Calculated properties

At the r2SCAN+rVV10 level, CaAs<sub>2</sub> (P2<sub>1</sub>/m) shows a theoretical density of 4.63 g/cc, a formation energy ΔE<sub>cp</sub> relative to the most competing phases of 12 meV/atom, a crystal binding energy relative to isolated atoms of 3.66 eV atom⁻¹ and a Fermi-level density of states of 0.01 per eV per atom. At the r2SCAN+rVV10 level, Sc<sub>12</sub>CsSi<sub>2</sub>Te<sub>12</sub> (P2/m) shows a theoretical density of 5.22 g/cc, a formation energy ΔE<sub>cp</sub> relative to the most competing phases of 46 meV/atom, a crystal binding energy relative to isolated atoms of 4.67 eV atom⁻¹ and a Fermi-level density of states of 0.41 per eV per atom.